- Fe3Pd5Al (C2): r2SCAN meta-GGA calculated density 9.56 g/cc, energy above the lowest-energy combination of other phases 99 meV atom⁻¹, energy of cohesion 4.49 eV/atom, DOS at the Fermi level 0.50 per eV per atom
- cubic C3 Mg2 Th2 (I2_13, cubic): r²SCAN+rVV10 calculated density 7.32 g/cc, energy above the lowest-energy combination of other phases 311 meV atom⁻¹, energy of cohesion 5.63 eV/atom
- CuAs (P63/mmc): r2SCAN meta-GGA calculated density 7.28 g/cc, energy above the lowest-energy combination of other phases 62 meV atom⁻¹, energy of cohesion 3.33 eV/atom, DOS at the Fermi level 0.42 per eV per atom
- trigonal Cs4 Mg1 O8 Po1 Rb2 V2 (P-3m1, trigonal): r2SCAN meta-GGA calculated density 4.01 g/cc, energy above the lowest-energy combination of other phases 27 meV atom⁻¹, energy of cohesion 4.51 eV/atom
- cubic O7 Rh2 Th2 (Fd-3m, cubic): r2SCAN meta-GGA calculated density 9.09 g/cc, energy above the lowest-energy combination of other phases 175 meV atom⁻¹, energy of cohesion 6.38 eV/atom
- Mn3Si2O(PO4)6 (P-31c): r²SCAN+U calculated density 2.87 g/cc, energy above the lowest-energy combination of other phases 10 meV atom⁻¹
- triclinic Hg1 O56 P16 Si7 (P-1, triclinic), treated as non-magnetic: r2SCAN meta-GGA calculated density 3.16 g/cc, energy of cohesion 5.41 eV/atom
- monoclinic La2 Ni3 (P2_1/c, monoclinic), treated as non-magnetic: r2SCAN meta-GGA calculated density 7.94 g/cc, energy of cohesion 4.63 eV/atom, DOS at the Fermi level 0.855 per eV per atom
- LaY3O6 (R3): r2SCAN meta-GGA calculated density 5.48 g/cc, energy above the lowest-energy combination of other phases 50 meV atom⁻¹, energy of cohesion 7.11 eV/atom
- trigonal Al1 Os3 Si2 (P-3m1, trigonal): r2SCAN meta-GGA calculated density 14.11 g/cc, energy above the lowest-energy combination of other phases 2 meV atom⁻¹, energy of cohesion 6.64 eV/atom, DOS at the Fermi level 0.33 per eV per atom
- hexagonal Ag1 Cu1 O2 (P6_3/mmc, hexagonal), treated as non-magnetic: r2SCAN meta-GGA calculated density 7.19 g/cc, energy of cohesion 3.53 eV/atom, DOS at the Fermi level 0.819 per eV per atom
- trigonal In1 Mg3 N12 S6 Ti12 (P-31m, trigonal): r2SCAN meta-GGA calculated density 4.33 g/cc, energy above the lowest-energy combination of other phases 171 meV atom⁻¹, energy of cohesion 5.67 eV/atom, DOS at the Fermi level 0.31 per eV per atom
- monoclinic Ba1 Cs2 O4 Si1 (C2/m, monoclinic): DFT-LDA calculated density 5.35 g/cc
- tetragonal Li2 Rb2 S1 Se1 (P4mm, tetragonal): r²SCAN+rVV10 calculated density 3.33 g/cc, energy above the lowest-energy combination of other phases 6 meV atom⁻¹, energy of cohesion 3.17 eV/atom
- tetragonal Ir5 Nb3 (P4/mmm, tetragonal): r2SCAN meta-GGA calculated density 16.78 g/cc, energy above the lowest-energy combination of other phases 42 meV atom⁻¹, energy of cohesion 7.46 eV/atom, DOS at the Fermi level 0.52 per eV per atom
- monoclinic Cs1 N4 O2 Pa3 (P2_1/c, monoclinic): r²SCAN+rVV10 calculated density 9.57 g/cc, energy above the lowest-energy combination of other phases 19 meV atom⁻¹, energy of cohesion 7.00 eV/atom
- monoclinic Cr1 O24 Sr7 Ta4 V4 (P2/c, monoclinic): r²SCAN+U calculated density 6.70 g/cc, energy above the lowest-energy combination of other phases 30 meV atom⁻¹
- Pt8Ga (I4/mmm): r2SCAN meta-GGA calculated density 19.90 g/cc, energy above the lowest-energy combination of other phases 8 meV atom⁻¹, energy of cohesion 5.57 eV/atom, DOS at the Fermi level 1.00 per eV per atom
- orthorhombic K1 Nb3 O9 Pd1 (Pnc2, orthorhombic): r2SCAN meta-GGA calculated density 5.34 g/cc, energy above the lowest-energy combination of other phases 36 meV atom⁻¹, energy of cohesion 6.05 eV/atom
- tetragonal Ni6 Ru1 Zn1 (I4_1/amd, tetragonal): r2SCAN meta-GGA calculated density 9.56 g/cc, energy above the lowest-energy combination of other phases 45 meV atom⁻¹, energy of cohesion 4.48 eV/atom, DOS at the Fermi level 0.66 per eV per atom
- monoclinic Cd5 I8 (P2/m, monoclinic): r²SCAN+rVV10 calculated density 5.35 g/cc, energy above the lowest-energy combination of other phases 33 meV atom⁻¹, energy of cohesion 2.03 eV/atom
- monoclinic K3 S22 Sb2 Sm5 Sr16 (Cm, monoclinic): r²SCAN+rVV10 calculated density 4.05 g/cc, energy above the lowest-energy combination of other phases 34 meV atom⁻¹
- tetragonal Cu2 Ga3 Na1 (P4/nmm, tetragonal): r²SCAN+rVV10 calculated density 5.39 g/cc, energy above the lowest-energy combination of other phases 153 meV atom⁻¹, energy of cohesion 3.10 eV/atom, DOS at the Fermi level 0.29 per eV per atom
- orthorhombic Cs1 Se30 Zr28 (Pmm2, orthorhombic): r2SCAN meta-GGA calculated density 6.67 g/cc, energy above the lowest-energy combination of other phases 17 meV atom⁻¹, energy of cohesion 5.55 eV/atom, DOS at the Fermi level 0.14 per eV per atom